DFT results

near-interfacial V_O defect with one N atom added, a-HfO2 on a-InGaZn4O7, at a depth of 2.7 Å in amorphous InGaZn4O7 from interface 1 / HSE06 (remark: one site in one model; a metastable level; the glass itself may hold the carrier; this method missed its lab check) / defect level (+1/0) above E_V of a-InGaZn4O7 1.50 eV
tin on the zinc site near the interface of a-Al2O3 on a-InGaZn4O7, at a depth of 0.3 Å in amorphous InGaZn4O7 from interface 1 / HSE06 (remark: one site in one model; a metastable level; the glass itself may hold the carrier; this method missed its lab check) / defect level (+1/0) above E_V of a-InGaZn4O7 2.27 eV